Relaxed structures from a DFT study of these cases:
- a Si dangling bond (backed by three C) with added SH near the interface of SiO2 on the polar faces of 4H-SiC (model 3)
- a Si dangling bond (backed by three C) near the interface of SiO2 on the polar faces of 4H-SiC (model 3)

They can include metastable forms and reference structures, such as a clean host or a free molecule. Learned potentials proposed many of the starting structures, and made any amorphous part.

A periodic cell (C91H8O62SSi119, charge -2), relaxed in r2SCAN:
281
Lattice="11.0972 0 0 -0.4268 11.089 0 -0.2774 0.1456 26.3739" pbc="T T T"
C 4.122 4.507 0.591
C 3.272 7.495 0.567
C 0.036 0.062 0.73
C 8.03 0.798 0.655
C 5.025 1.536 0.683
C 1.957 2.197 0.73
C 10.127 3.022 0.711
C 7.129 3.773 0.67
C 1.154 5.232 0.726
C 6.312 6.72 0.742
C 5.508 9.652 0.657
C 9.296 5.977 0.778
C 0.33 8.184 0.776
C 8.507 8.995 0.808
C 2.413 10.422 0.824
Si 3.71 2.764 1.217
Si 9.77 1.274 1.264
Si 6.735 2.031 1.306
Si 0.726 3.509 1.324
Si 8.848 4.251 1.314
Si 5.843 4.998 1.298
Si 2.866 5.751 1.256
Si 8.026 7.214 1.328
Si 5.009 7.948 1.289
Si 4.191 10.893 1.274
Si -0.104 6.465 1.358
Si 2.03 8.667 1.361
Si 10.227 9.458 1.396
Si 7.169 10.197 1.361
Si 1.621 0.559 1.605
C 3.724 2.77 3.144
C 9.73 1.286 3.187
C 6.729 2.029 3.186
C 0.748 3.507 3.215
C 8.857 4.245 3.201
C 5.859 4.988 3.181
C 2.885 5.739 3.165
C -0.096 6.468 3.236
C 8.018 7.224 3.212
C 5.012 7.949 3.185
C 2.043 8.672 3.243
C 7.167 10.171 3.229
C 4.17 10.896 3.182
C 10.179 9.435 3.267
C 1.617 0.554 3.391
Si 6.3 0.308 3.832
Si 8.439 2.519 3.824
Si 5.441 3.26 3.811
Si 2.461 4.009 3.814
Si 10.567 4.744 3.846
Si 7.579 5.479 3.828
Si 4.586 6.223 3.817
Si 6.727 8.439 3.838
Si 3.746 9.178 3.845
Si 3.353 1.055 3.873
Si 0.314 1.802 3.891
Si 1.612 6.951 3.858
Si 9.729 7.703 3.868
Si 0.775 9.893 3.93
Si 8.882 10.661 3.859
C 6.311 0.3 5.727
C 8.447 2.517 5.723
C 5.452 3.261 5.708
C 2.473 4.003 5.719
C 10.581 4.744 5.741
C 7.588 5.482 5.722
C 4.597 6.22 5.717
C 6.733 8.431 5.731
C 3.751 9.176 5.742
C 3.34 1.05 5.757
C 0.331 1.792 5.772
C 1.621 6.954 5.751
C 9.729 7.699 5.757
C 0.773 9.906 5.799
C 8.88 10.653 5.751
Si 6.732 2.03 6.343
Si 5.877 4.988 6.344
Si 1.624 0.557 6.393
Si 9.723 1.291 6.375
Si 3.752 2.778 6.363
Si 0.767 3.519 6.377
Si 8.871 4.249 6.352
Si 2.897 5.723 6.368
Si -0.087 6.469 6.383
Si 8.018 7.205 6.364
Si 5.025 7.94 6.363
Si 2.051 8.674 6.399
Si 10.156 9.419 6.399
Si 7.165 10.154 6.36
Si 4.181 10.899 6.374
C 9.723 1.29 8.25
C 6.728 2.029 8.225
C 3.741 2.781 8.246
C 8.877 4.256 8.232
C 5.871 4.993 8.23
C 8.021 7.211 8.249
C 7.162 10.149 8.243
C 1.615 0.56 8.283
C 0.768 3.521 8.265
C 2.89 5.728 8.26
C -0.085 6.48 8.273
C 5.018 7.938 8.252
C 2.043 8.678 8.288
C 10.156 9.426 8.285
C 4.17 10.898 8.254
Si 7.162 3.764 8.84
Si 10.998 0.066 8.92
Si 8.014 0.791 8.857
Si 5.012 1.543 8.868
Si 2.045 2.289 8.913
Si 10.152 3.015 8.876
Si 4.165 4.498 8.894
Si 1.187 5.246 8.912
Si 9.305 5.985 8.886
Si 6.315 6.717 8.875
Si 3.314 7.444 8.919
Si 0.336 8.201 8.938
Si 8.453 8.931 8.91
Si 5.452 9.664 8.877
Si 2.465 10.406 8.906
C 8.006 0.785 10.724
C 7.166 3.769 10.702
C -0.105 0.076 10.821
C 5 1.543 10.75
C 2.047 2.297 10.812
C 10.149 3.011 10.754
C 4.158 4.501 10.79
C 1.18 5.252 10.812
C 9.318 5.993 10.772
C 6.321 6.722 10.753
C 3.301 7.44 10.825
C 8.463 8.928 10.805
C 5.448 9.657 10.758
C 2.459 10.41 10.8
C 0.337 8.217 10.859
Si 6.728 2.037 11.29
Si 8.876 4.259 11.345
Si 5.889 4.993 11.349
Si 1.611 0.569 11.424
Si 9.675 1.304 11.418
Si 0.742 3.523 11.413
Si 8.028 7.187 11.438
Si 5.028 7.925 11.39
Si 7.162 10.154 11.376
Si 4.177 10.898 11.382
Si 3.762 2.788 11.468
Si 2.88 5.707 11.479
Si -0.09 6.485 11.472
Si 2.053 8.698 11.486
Si 10.15 9.454 11.497
C 6.723 2.012 13.091
C 8.904 4.264 13.166
C 5.876 4.992 13.163
C 7.143 10.133 13.248
C 1.619 0.591 13.307
C 9.628 1.309 13.326
C 0.719 3.523 13.291
C 8.038 7.159 13.332
C 5.025 7.896 13.26
C 4.189 10.888 13.261
C 3.791 2.785 13.429
C 2.867 5.681 13.436
C -0.071 6.5 13.401
C 2.082 8.718 13.43
C 10.163 9.481 13.465
Si 6.322 0.35 13.752
Si 0.247 1.797 13.82
Si 6.744 8.375 13.814
Si 3.369 1.035 13.896
Si 8.281 2.659 13.902
Si 5.663 3.299 13.944
Si 10.517 4.757 13.893
Si 4.641 6.148 13.862
Si 2.398 3.912 14.032
Si 7.555 5.286 14.004
Si 1.649 6.988 14.041
Si 9.703 7.718 13.999
Si 3.855 9.169 13.958
Si 0.817 10.001 14.039
Si 8.778 10.69 13.974
C 7.161 3.662 15.152
O 6.395 0.527 15.38
O 0.13 1.824 15.441
O 6.66 8.294 15.439
O 3.432 0.845 15.526
O 10.306 4.762 15.54
O 4.816 5.971 15.487
O 4.19 9.157 15.605
O 8.449 10.758 15.613
O 2.072 3.616 15.679
O 1.792 7.134 15.691
O 1.028 10.233 15.704
H 7.177 3.683 16.234
S 9.605 7.807 16.153
H 10.477 8.826 16.259
Si 7.088 11.125 16.428
Si 1.037 2.615 16.509
Si 5.533 8.773 16.48
Si 2.425 0.154 16.575
Si 10.562 4.827 17.126
Si 4.732 6.069 17.078
Si 1.878 6.709 17.244
O 1.729 1.418 17.34
O 6.298 9.968 17.278
O 7.871 1.22 17.458
O 0.025 3.357 17.531
O 5.225 7.56 17.512
O 0.662 5.766 17.598
O 3.217 5.879 17.557
O 5.549 4.887 17.808
O 2.752 10.514 17.799
O 9.365 5.375 18.082
O 1.813 7.854 18.393
Si 7.588 1.663 18.956
O 7.035 3.178 19.053
Si 5.727 4.113 19.208
O 10.516 7.62 19.436
Si 2.593 10.517 19.406
Si 9.656 6.223 19.453
O 4.463 3.179 19.621
O 6.518 0.672 19.689
Si 0.917 8.208 19.702
O 8.986 1.588 19.777
O 1.16 9.825 19.815
O 3.833 9.593 19.92
O 8.197 6.63 20.007
O 3.084 0.923 20.053
O 5.967 5.22 20.364
O 10.464 5.173 20.407
O 5.921 7.879 20.504
Si 3.85 2.176 20.748
Si 6.791 6.545 20.785
Si 4.791 8.916 21.033
O 1.381 7.632 21.156
Si 6.273 0.594 21.301
Si 9.046 1.68 21.382
O 5.028 1.549 21.672
O 2.914 3.034 21.744
O 9.398 3.18 21.826
O 5.57 10.154 21.755
Si 10.361 4.471 21.852
O 10.129 0.657 21.994
O 7.602 1.22 21.982
O 3.846 8.078 22.031
O 2.761 5.676 22.082
Si 2.477 7.261 22.289
O 7.129 6.39 22.365
O 0.688 4.085 22.484
Si 2.292 4.229 22.633
O 9.657 5.539 22.816
O 8.738 9.643 23.243
Si 8.263 6.001 23.442
Si 9.501 11.062 23.44
O 2.022 7.604 23.841
O -0.127 11.024 24.104
O 2.717 4.176 24.205
O 8.678 7.293 24.297
O 9.025 0.843 24.446
Si 8.056 8.751 24.415
O 7.757 4.926 24.502
O 6.45 8.624 24.501
O 7.146 2.441 24.65
O 5.28 4.135 24.592
O 5.962 11.11 24.645
O 4.072 6.406 24.731
O 3.965 9.116 24.657
Si 3.172 7.738 25.043
Si 3.921 4.825 25.109
Si 7.59 1.001 25.185
Si 6.753 3.882 25.202
Si 5.386 9.681 25.184
Si 0.82 0.399 25.557
O 1.352 1.976 25.679
O 8.533 9.457 25.777
O 1.747 10.559 25.767
H 4.756 1.664 25.958
H 9.883 3.192 25.987
H 0.82 5.374 26.001
H 6.055 6.861 26.021
H 9.058 6.134 26.065
H 0.051 8.342 26.052

A periodic cell (C91H8O62SSi119, charge -1, net moment 1 μB), relaxed in r2SCAN:
281
Lattice="11.0972 0 0 -0.4268 11.089 0 -0.2774 0.1456 26.3739" pbc="T T T"
C 4.126 4.505 0.594
C 3.277 7.493 0.57
C 0.041 0.062 0.73
C 8.035 0.798 0.656
C 5.032 1.535 0.683
C 1.962 2.194 0.736
C 10.132 3.022 0.712
C 7.136 3.772 0.667
C 1.157 5.231 0.728
C 6.316 6.717 0.742
C 5.512 9.654 0.658
C 9.301 5.976 0.777
C 0.336 8.182 0.774
C 8.513 8.993 0.804
C 2.418 10.419 0.823
Si 3.718 2.761 1.223
Si 9.775 1.274 1.261
Si 6.74 2.036 1.299
Si 0.729 3.508 1.321
Si 8.851 4.252 1.309
Si 5.852 4.991 1.294
Si 2.868 5.749 1.253
Si 8.033 7.213 1.328
Si 5.016 7.95 1.285
Si 4.192 10.893 1.268
Si -0.102 6.465 1.355
Si 2.032 8.666 1.358
Si 10.232 9.455 1.392
Si 7.177 10.194 1.355
Si 1.628 0.553 1.604
C 3.726 2.77 3.149
C 9.733 1.286 3.183
C 6.73 2.031 3.184
C 0.75 3.508 3.212
C 8.858 4.246 3.2
C 5.862 4.99 3.18
C 2.888 5.739 3.163
C -0.094 6.468 3.236
C 8.02 7.226 3.212
C 5.013 7.949 3.18
C 2.043 8.674 3.243
C 7.168 10.172 3.224
C 4.172 10.897 3.181
C 10.181 9.434 3.266
C 1.618 0.553 3.392
Si 6.304 0.308 3.836
Si 8.443 2.519 3.826
Si 5.44 3.265 3.809
Si 2.462 4.01 3.818
Si 7.58 5.484 3.827
Si 4.587 6.224 3.822
Si 6.727 8.44 3.836
Si 3.747 9.177 3.848
Si 3.348 1.057 3.873
Si 0.315 1.803 3.894
Si 10.569 4.745 3.851
Si 1.614 6.952 3.861
Si 9.729 7.704 3.868
Si 0.772 9.895 3.931
Si 8.884 10.662 3.86
C 6.305 0.305 5.725
C 8.441 2.522 5.721
C 5.446 3.266 5.705
C 2.466 4.009 5.719
C 10.576 4.748 5.741
C 7.582 5.484 5.72
C 4.591 6.225 5.716
C 6.726 8.436 5.726
C 3.745 9.181 5.741
C 8.875 10.658 5.748
C 3.335 1.055 5.756
C 0.326 1.797 5.77
C 1.616 6.958 5.751
C 9.724 7.703 5.755
C 0.768 9.91 5.799
Si 6.728 2.034 6.344
Si 5.871 4.993 6.346
Si 1.617 0.562 6.395
Si 9.718 1.296 6.376
Si 3.746 2.784 6.364
Si 0.761 3.523 6.381
Si 8.867 4.253 6.354
Si 2.892 5.728 6.373
Si -0.092 6.473 6.385
Si 8.012 7.208 6.364
Si 5.02 7.943 6.365
Si 2.046 8.677 6.402
Si 10.151 9.424 6.401
Si 7.16 10.159 6.359
Si 4.176 10.903 6.374
C 9.723 1.293 8.246
C 6.725 2.032 8.221
C 3.739 2.784 8.241
C 8.874 4.258 8.229
C 5.869 4.994 8.227
C 8.019 7.212 8.243
C 5.016 7.939 8.249
C 7.16 10.152 8.235
C 4.167 10.899 8.249
C 1.613 0.564 8.282
C 0.764 3.523 8.266
C 2.889 5.73 8.26
C -0.087 6.482 8.271
C 2.04 8.681 8.286
C 10.154 9.43 8.281
Si 7.162 3.768 8.844
Si 10.995 0.068 8.919
Si 8.013 0.793 8.852
Si 5.008 1.545 8.866
Si 2.046 2.293 8.915
Si 10.147 3.018 8.882
Si 4.164 4.499 8.898
Si 1.185 5.248 8.916
Si 9.303 5.986 8.889
Si 6.314 6.718 8.875
Si 3.312 7.445 8.92
Si 0.333 8.203 8.941
Si 8.45 8.932 8.904
Si 5.451 9.664 8.876
Si 2.462 10.408 8.909
C 8.008 0.783 10.714
C 4.995 1.541 10.74
C 7.166 3.769 10.704
C 6.322 6.721 10.748
C -0.107 0.079 10.819
C 2.049 2.299 10.815
C 10.145 3.013 10.758
C 4.161 4.501 10.79
C 1.179 5.252 10.812
C 9.318 5.991 10.769
C 3.3 7.439 10.823
C 8.462 8.931 10.792
C 5.447 9.656 10.753
C 2.456 10.409 10.798
C 0.336 8.216 10.858
Si 6.726 2.032 11.274
Si 1.611 0.568 11.427
Si 9.671 1.306 11.419
Si 0.741 3.525 11.416
Si 8.871 4.263 11.363
Si 5.894 4.995 11.36
Si 8.032 7.191 11.435
Si 5.027 7.924 11.389
Si 7.162 10.153 11.37
Si 4.174 10.896 11.379
Si 3.766 2.787 11.471
Si 2.878 5.707 11.482
Si -0.093 6.485 11.474
Si 2.05 8.698 11.49
Si 10.149 9.454 11.497
C 6.716 2.001 13.068
C 8.896 4.265 13.188
C 5.876 4.991 13.178
C 7.14 10.136 13.237
C 1.615 0.595 13.306
C 9.623 1.309 13.325
C 0.717 3.525 13.29
C 8.045 7.184 13.299
C 5.026 7.892 13.255
C 4.187 10.884 13.254
C 3.793 2.781 13.433
C 2.866 5.682 13.433
C -0.074 6.5 13.4
C 2.079 8.719 13.429
C 10.164 9.488 13.458
Si 6.319 0.345 13.747
Si 0.242 1.8 13.826
Si 6.749 8.374 13.807
Si 3.367 1.031 13.897
Si 8.267 2.647 13.891
Si 5.666 3.285 13.924
Si 10.512 4.758 13.904
Si 4.641 6.144 13.87
Si 2.398 3.912 14.036
Si 1.646 6.988 14.045
Si 9.693 7.722 13.986
Si 3.855 9.166 13.957
Si 0.814 10.004 14.041
Si 8.775 10.689 13.973
Si 7.549 5.29 14.067
C 7.129 3.564 15.152
O 6.388 0.514 15.371
O 0.121 1.834 15.444
O 6.658 8.297 15.429
O 3.434 0.839 15.523
O 10.308 4.758 15.547
O 4.799 5.961 15.492
O 4.189 9.153 15.6
O 8.442 10.763 15.606
O 2.071 3.618 15.677
O 1.792 7.133 15.691
O 1.027 10.235 15.702
S 9.59 7.808 16.138
H 7.156 3.625 16.232
H 10.51 8.784 16.243
Si 7.081 11.124 16.426
Si 1.035 2.62 16.514
Si 5.534 8.77 16.477
Si 2.426 0.153 16.578
Si 10.559 4.831 17.134
Si 4.729 6.067 17.086
Si 1.877 6.714 17.248
O 1.731 1.42 17.336
O 6.295 9.966 17.275
O 7.864 1.219 17.455
O 0.029 3.363 17.538
O 5.227 7.558 17.508
O 0.657 5.776 17.599
O 3.213 5.883 17.566
O 5.547 4.885 17.811
O 2.751 10.515 17.802
O 9.362 5.378 18.087
O 1.81 7.863 18.392
Si 7.586 1.661 18.954
O 7.034 3.174 19.055
Si 5.727 4.111 19.212
O 10.514 7.625 19.438
Si 2.592 10.518 19.411
Si 9.655 6.228 19.456
O 4.462 3.181 19.627
O 6.52 0.667 19.691
Si 0.914 8.214 19.702
O 8.986 1.585 19.772
O 1.159 9.829 19.821
O 3.831 9.592 19.925
O 8.198 6.634 20.014
O 3.086 0.923 20.057
O 5.971 5.218 20.368
O 10.467 5.179 20.411
O 5.917 7.877 20.507
Si 3.854 2.175 20.753
Si 6.79 6.546 20.786
Si 4.79 8.916 21.035
O 1.38 7.633 21.157
Si 6.277 0.59 21.301
Si 9.048 1.68 21.375
O 5.035 1.548 21.676
O 2.921 3.03 21.756
O 9.396 3.18 21.823
Si 10.363 4.47 21.85
O 5.57 10.152 21.762
O 10.138 0.664 21.992
O 7.609 1.21 21.985
O 3.846 8.081 22.04
O 2.763 5.676 22.09
Si 2.477 7.262 22.285
O 7.129 6.395 22.37
O 0.688 4.081 22.486
Si 2.29 4.226 22.632
O 9.659 5.532 22.824
O 8.746 9.646 23.243
Si 8.266 6.004 23.437
Si 9.509 11.066 23.432
O 2.025 7.599 23.846
O -0.118 11.025 24.101
O 2.714 4.178 24.212
O 8.685 7.293 24.3
Si 8.067 8.751 24.41
O 9.04 0.84 24.455
O 7.755 4.94 24.511
O 6.461 8.626 24.509
O 7.161 2.444 24.65
O 5.28 4.124 24.601
O 4.083 6.405 24.742
O 3.97 9.115 24.668
O 5.968 11.114 24.652
Si 3.176 7.735 25.035
Si 3.922 4.824 25.103
Si 7.602 1.002 25.178
Si 6.759 3.884 25.193
Si 5.393 9.683 25.178
Si 0.827 0.399 25.551
O 1.367 1.974 25.687
O 8.546 9.452 25.777
O 1.752 10.556 25.771
H 4.762 1.664 25.958
H 9.888 3.193 25.987
H 0.826 5.371 26.003
H 6.057 6.859 26.021
H 0.057 8.338 26.05
H 9.061 6.136 26.062

A periodic cell (C91H8O62SSi119, charge +2), relaxed in r2SCAN:
281
Lattice="11.0972 0 0 -0.4268 11.089 0 -0.2774 0.1456 26.3739" pbc="T T T"
C 4.128 4.501 0.602
C 3.278 7.488 0.58
C 0.044 0.053 0.737
C 8.038 0.791 0.662
C 5.033 1.527 0.686
C 1.964 2.185 0.739
C 10.133 3.012 0.715
C 7.135 3.766 0.666
C 1.159 5.222 0.733
C 6.316 6.71 0.749
C 5.514 9.648 0.666
C 9.301 5.966 0.781
C 0.336 8.173 0.78
C 8.513 8.985 0.81
C 2.42 10.411 0.831
Si 3.72 2.754 1.216
Si 2.869 5.742 1.25
Si 9.777 1.263 1.255
Si 6.741 2.028 1.29
Si 0.73 3.498 1.315
Si 8.85 4.241 1.3
Si 5.852 4.983 1.29
Si -0.102 6.455 1.349
Si 8.032 7.205 1.324
Si 5.016 7.943 1.282
Si 4.194 10.885 1.262
Si 2.033 8.658 1.357
Si 10.233 9.447 1.387
Si 7.177 10.187 1.352
Si 1.629 0.544 1.605
C 9.733 1.273 3.191
C 6.729 2.019 3.188
C 3.725 2.758 3.155
C 0.75 3.495 3.217
C 8.857 4.233 3.203
C 5.861 4.978 3.187
C 2.887 5.728 3.17
C -0.095 6.455 3.241
C 8.019 7.213 3.219
C 5.012 7.938 3.187
C 7.168 10.161 3.232
C 4.172 10.886 3.187
C 2.042 8.663 3.253
C 10.18 9.422 3.274
C 1.618 0.54 3.401
Si 6.302 0.297 3.827
Si 8.44 2.506 3.815
Si 5.439 3.252 3.802
Si 2.461 3.998 3.809
Si 10.567 4.73 3.838
Si 7.578 5.47 3.815
Si 4.586 6.213 3.814
Si 6.724 8.428 3.827
Si 3.747 9.166 3.84
Si 3.349 1.045 3.865
Si 0.314 1.791 3.885
Si 1.614 6.939 3.851
Si 9.728 7.692 3.856
Si 0.77 9.882 3.924
Si 8.882 10.649 3.851
C 6.301 0.291 5.731
C 8.436 2.506 5.726
C 5.444 3.249 5.714
C 2.464 3.994 5.727
C 10.573 4.728 5.744
C 7.579 5.465 5.723
C 4.589 6.211 5.723
C 6.723 8.421 5.733
C 3.745 9.168 5.747
C 3.334 1.039 5.763
C 0.323 1.781 5.777
C 1.614 6.943 5.755
C 9.721 7.687 5.764
C 0.763 9.894 5.813
C 8.87 10.641 5.759
Si 6.724 2.017 6.334
Si 8.865 4.234 6.338
Si 5.867 4.975 6.332
Si 8.005 7.187 6.337
Si 7.151 10.145 6.341
Si 1.618 0.55 6.377
Si 9.713 1.283 6.357
Si 3.744 2.768 6.355
Si 0.761 3.506 6.369
Si 2.891 5.713 6.359
Si -0.092 6.449 6.358
Si 5.016 7.929 6.355
Si 2.05 8.661 6.381
Si 10.145 9.408 6.38
Si 4.174 10.888 6.368
C 9.712 1.279 8.249
C 6.722 2.009 8.23
C 8.872 4.236 8.235
C 5.864 4.973 8.232
C 8.008 7.181 8.236
C 7.147 10.139 8.244
C 1.615 0.548 8.287
C 3.735 2.763 8.251
C 0.764 3.5 8.274
C 2.886 5.715 8.265
C -0.089 6.45 8.265
C 5.012 7.926 8.26
C 2.049 8.666 8.285
C 10.144 9.408 8.324
C 4.163 10.883 8.264
Si 7.155 3.743 8.829
Si 8.397 8.895 8.847
Si -0.096 0.087 8.867
Si 8.006 0.777 8.853
Si 5.005 1.529 8.866
Si 2.046 2.276 8.915
Si 10.148 2.999 8.87
Si 4.155 4.479 8.88
Si 1.189 5.219 8.902
Si 9.297 5.961 8.862
Si 6.299 6.696 8.856
Si 3.314 7.426 8.917
Si 0.362 8.153 8.87
Si 5.441 9.649 8.881
Si 2.462 10.393 8.905
C 8.006 0.761 10.738
C 7.161 3.744 10.701
C 6.31 6.703 10.747
C -0.108 0.07 10.831
C 4.994 1.526 10.758
C 2.04 2.268 10.84
C 10.149 2.975 10.763
C 4.143 4.482 10.782
C 1.179 5.224 10.818
C 9.313 5.969 10.764
C 3.295 7.43 10.844
C 0.356 8.173 10.838
C 8.414 8.883 10.803
C 5.449 9.645 10.781
C 2.453 10.393 10.811
Si 10.139 9.407 10.955
Si 6.718 2.015 11.285
Si 8.876 4.226 11.314
Si 5.871 4.97 11.308
Si 9.655 1.284 11.439
Si 0.739 3.497 11.422
Si -0.09 6.443 11.437
Si 8.007 7.13 11.414
Si 5.024 7.914 11.399
Si 7.15 10.152 11.406
Si 4.17 10.885 11.39
Si 1.623 0.538 11.459
Si 3.76 2.773 11.466
Si 2.878 5.694 11.48
Si 2.059 8.7 11.504
C 6.72 1.993 13.099
C 8.907 4.248 13.143
C 5.86 4.983 13.127
C 0.712 3.513 13.31
C 5.033 7.882 13.279
C 7.16 10.122 13.297
C 4.177 10.876 13.273
C 1.599 0.565 13.353
C 9.634 1.288 13.368
C 3.791 2.787 13.44
C -0.05 6.48 13.381
C 8.01 7.115 13.367
C 2.067 8.721 13.45
C 2.875 5.675 13.45
Si 6.294 0.342 13.784
Si 3.378 1.04 13.934
Si 0.253 1.791 13.876
Si 8.28 2.648 13.877
Si 5.644 3.295 13.897
Si 10.511 4.738 13.91
Si 7.528 5.237 13.901
Si 4.647 6.136 13.885
Si 9.702 7.625 13.865
Si 6.727 8.376 13.873
Si 3.858 9.159 13.979
Si 2.393 3.915 14.06
Si 1.679 6.989 14.051
C 10.14 9.431 14.239
Si 0.895 10.017 14.223
Si 8.716 10.744 14.154
C 7.159 3.718 15.124
O 6.288 0.584 15.396
O 0.135 1.829 15.49
O 10.212 4.875 15.533
O 4.902 5.937 15.489
O 6.718 8.309 15.501
O 3.488 0.951 15.557
O 4.212 9.131 15.608
O 2.046 3.655 15.687
O 1.773 7.19 15.694
O 8.306 10.914 15.738
O 1.221 10.27 15.826
S 9.84 8.502 15.891
H 0.024 8.099 16.079
H 7.153 3.709 16.209
Si 7.344 0.151 16.534
Si 5.532 8.763 16.53
Si 1.035 2.653 16.555
Si 2.558 0.258 16.681
Si 10.521 4.888 17.133
Si 4.766 6.025 17.096
Si 1.919 6.723 17.262
O 6.21 10.004 17.319
O 1.779 1.501 17.39
O 7.64 1.371 17.511
O -0.016 3.421 17.513
O 3.223 5.835 17.483
O 0.63 5.851 17.504
O 5.234 7.526 17.521
O 5.561 4.842 17.823
O 2.914 10.642 17.875
O 9.347 5.547 18.03
O 1.873 7.862 18.397
Si 7.514 1.727 19.066
O 7.057 3.266 19.229
Si 5.719 4.171 19.298
O 10.556 7.678 19.396
Si 9.657 6.305 19.473
Si 2.653 10.579 19.482
O 4.463 3.236 19.703
Si 0.959 8.259 19.706
O 6.444 0.732 19.776
O 8.957 1.543 19.773
O 1.198 9.873 19.761
O 8.207 6.705 20.034
O 3.85 9.618 19.99
O 3.113 0.967 20.141
O 10.466 5.206 20.357
O 5.916 5.368 20.353
O 5.976 8.005 20.538
Si 3.86 2.23 20.843
Si 6.795 6.643 20.817
Si 4.813 8.972 21.115
O 1.415 7.689 21.155
Si 6.257 0.654 21.404
Si 9.066 1.677 21.383
O 5.039 1.637 21.786
O 2.884 3.065 21.802
O 9.428 3.189 21.76
Si 10.354 4.501 21.815
O 5.537 10.221 21.864
O 10.146 0.657 21.996
O 7.626 1.252 22.022
O 2.759 5.704 22.093
O 3.881 8.079 22.074
Si 2.493 7.287 22.303
O 7.105 6.447 22.392
O 0.665 4.152 22.49
Si 2.264 4.273 22.662
O 9.611 5.565 22.75
O 8.747 9.641 23.25
Si 8.251 6.019 23.44
Si 9.516 11.057 23.438
O 2.026 7.615 23.855
O -0.11 11.012 24.104
O 2.684 4.219 24.239
O 8.694 7.286 24.323
Si 8.074 8.747 24.42
O 9.053 0.836 24.465
O 7.751 4.934 24.497
O 6.466 8.621 24.522
O 5.269 4.12 24.603
O 7.163 2.439 24.656
O 3.971 9.123 24.681
O 5.975 11.112 24.661
O 4.092 6.416 24.756
Si 3.18 7.742 25.042
Si 3.92 4.834 25.108
Si 7.611 0.999 25.179
Si 6.754 3.881 25.184
Si 5.399 9.682 25.18
Si 0.834 0.389 25.549
O 1.374 1.963 25.695
O 8.552 9.451 25.789
O 1.754 10.541 25.782
H 4.762 1.655 25.96
H 9.889 3.179 25.989
H 0.829 5.362 26.007
H 6.057 6.853 26.028
H 9.059 6.129 26.066
H 0.059 8.329 26.055
